DFT results

Calculations on a 2D sheet of beta-GaS (P63/mmc) (2 monolayers) with PBE+D3 yield a cleavage energy of 0.26 J/m^2.

Calculations on a neutral N vacancy in CrN (I4/mmm) (32-atom cell) with PBEsol yield an average displacement of first-nearest-neighbor atoms away from the defect site of -0.018 Å and a displacement d_max of the most displaced host atom of 0.032 Å.

Calculations on ClFHNa (R3m) with PW91 (remark: doubtful: it includes the strain energy of another functional's geometry) yield a formation energy of -1.73 eV atom⁻¹.

Calculations on SeTe (P4/mmm) with r2SCAN+D3(BJ) yield a N(E) within ~0.4 eV of E_F of 0.565 states/eV per atom.